Calculated properties

crystal & symmetry & theory & electron band mass [m₀] \\
\hline
HfSn2S5Se & Cm & r2SCAN+D3(BJ) & 0.70 \\